Task: estimate the r2SCAN on HSE06 geometries result for interstitial Mn in diamond cubic Si [Fd-3m] (charge 0, spin 3/2, about C3v symmetry, nucleus: Si with 4 Si at 2.32 to 2.35 Å, 4.8 Å from the atom with the most spin) (remark: the isotropic part lacks core polarization).
Answer: isotropic hyperfine interaction with the ²⁹Si nucleus -9.18 MHz and axial spin-dipolar term b of the ²⁹Si A-tensor (A∥ = a_iso + 2b) -1.22 MHz